DFT results

Li₄Ag₂PbBi (R3m, no. 160)
functional: PBEsol
DOS within ~0.4 eV of EF: 0.199 states/eV per atom

TiTa₂NbAl₁₂ (Pmmm, no. 47)
functional: LAK
remark: doubtful: the average over energy may be far from the value at the Fermi level itself, and can even change the other way
DOS within ~0.4 eV of EF: 0.223 states/eV per atom

C16 Zr₂Ni
functional: r2SCAN
DOS within ~0.4 eV of EF: 1.073 states/eV per atom

InGa₂SbBi₂ (P3m1, no. 156)
functional: PBEsol
DOS within ~0.4 eV of EF: 0.105 states/eV per atom

Be (P63/mmc), neutral Be vacancy, 72-atom cell
functional: PBEsol
DOS within ~0.4 eV of EF: 0.092 states/eV per atom

Zr₃Ru₃VSi₂ (P6̄2m, no. 189)
functional: vdW-DF-C09
DOS within ~0.4 eV of EF: 0.630 states/eV per atom

Ti₅CoIn₂N₂ (I4/mmm, no. 139)
functional: r2SCAN
remark: not the ground state
DOS within ~0.4 eV of EF: 0.718 states/eV per atom
degree of spin polarisation around EF: -14.53 %
largest local magnetic moment (spin contribution): 1.351 μ_B

Ti3Ta3Al2C4 (P3m1), Ag substituting for Ti (site 3 of 3), 16.7% Ag
functional: LDA
DOS within ~0.4 eV of EF: 0.350 states/eV per atom